DFT results

Crystal  Symmetry  System  Method  Remark  Result
hexagonal KCaCO3F  P-6m2, no. 187  (0001) biaxial strain, ε = +1%  DFT-PBE  -  energy relative to the unstrained cell 0.704 meV/atom; mean in-plane stress, positive in tension 1.054 GPa
rhombohedral HgZnSSe  R3m, no. 160  +2% equibiaxial strain in (0001), other strain components zero  Stillinger-Weber (force field)  -  energy relative to the unstrained cell 9.283 meV/atom; mean in-plane stress, positive in tension 3.081 GPa
tetragonal NiWNb2Mo4  P4/mmm, no. 123  (001) biaxial strain, ε = +1.5%  DFT-PBE  doubtful  energy relative to the unstrained cell 7.882 meV/atom
orthorhombic AgCd2AlS4  Pmn21, no. 31  (001) biaxial strain, ε = +1%  DFT-PBE  doubtful: it includes the strain energy of another functional's geometry  energy relative to the unstrained cell -4.535 meV/atom
rhombohedral Ti4VN5  R-3m, no. 166  +2.25% equibiaxial strain in (11-20), other strain components zero  GFN1-xTB (tight binding)  -  energy relative to the unstrained cell 13.62 meV/atom; mean in-plane stress, positive in tension 10.02 GPa
orthorhombic Sn4SiGe5  Imm2, no. 44  +3% equibiaxial strain in (001), other strain components zero  GFN1-xTB (tight binding)  -  energy relative to the unstrained cell 21.22 meV/atom; mean in-plane stress, positive in tension 3.821 GPa
rhombohedral GaAlO3  R3c, no. 161  ε_[0001] = -3%, uniaxial  SevenNet-l3i5 (machine-learned potential)  -  energy relative to the unstrained cell 8.727 meV/atom; uniaxial stress, positive in tension -9.841 GPa
monoclinic Ni2PtPd  C2/m, no. 12  (001) biaxial strain, ε = -3%  EAM (force field)  -  energy relative to the unstrained cell 16.54 meV/atom; mean in-plane stress, positive in tension -7.098 GPa
tetragonal HfVO4  P-421m, no. 113  (001) biaxial strain, ε = -1%  MACE-MPA-0 (machine-learned potential)  -  energy relative to the unstrained cell 2.334 meV/atom; mean in-plane stress, positive in tension -3.255 GPa
SrCa3Si8  C222  -1.2% uniaxial strain along [010]  PET-OMat-S (machine-learned potential)  -  energy relative to the unstrained cell 1.478 meV/atom; uniaxial stress, positive in tension -1.848 GPa
tetragonal PtCoB2  I-4m2, no. 119  (001) biaxial strain, ε = +0.5%  CHGNet 0.3.0 (machine-learned potential)  -  energy relative to the unstrained cell 0.206 meV/atom; mean in-plane stress, positive in tension 0.578 GPa
Mn2GaAlGe2  P4mm  -2.4% biaxial strain in the (110) plane, other dimensions held  MACE-MPA-0 (machine-learned potential)  -  energy relative to the unstrained cell 16.13 meV/atom; mean in-plane stress, positive in tension -7.997 GPa
hexagonal Rb6AuCuO2  P-6m2, no. 187  (0001) biaxial strain, ε = +1.2%  PET-MAD-S 1.6 (machine-learned potential)  -  energy relative to the unstrained cell 0.662 meV/atom; mean in-plane stress, positive in tension 0.243 GPa
WSiC2  Cm  -0.5% uniaxial strain along [100]  DFT-r2SCAN  -  energy relative to the unstrained cell 0.329 meV/atom; uniaxial stress, positive in tension -1.732 GPa
rhombohedral Sn4GeSTe4  R3m, no. 160  (11-20) biaxial strain, ε = +3%  DFT-PBE  -  energy relative to the unstrained cell 8.809 meV/atom; mean in-plane stress, positive in tension 1.482 GPa
ilmenite CoMnO3  -  ε_[0001] = +3%, uniaxial  PET-OMat-S (machine-learned potential)  -  energy relative to the unstrained cell 5.425 meV/atom; uniaxial stress, positive in tension 5.861 GPa